Calculated properties

Compound & Case & Functional & Remark & Result \\
\hline
rock salt Al0.75Sc0.25N with P on 8.33% of the anion sites & stress-free, one quasi-random Al36Sc12P4N44 cell & r2SCAN+rVV10 & - & P effective coordination number 5.7; average bond length of P 2.410 Å \\
(P, N) co-doped anatase TiO2 (1 P_Ti + 1 N_O in 8 f.u.) & stress-free P1 structure, lowest-energy arrangement identified & r2SCAN+rVV10 & not checked against measurements & effective coordination number (ECoN) of P 4; maximum displacement of phosphorus atoms from their ideal sites 0.50 Å; maximum displacement of oxygen atoms from their ideal sites 0.63 Å; maximum displacement of nitrogen atoms from their ideal sites 0.39 Å \\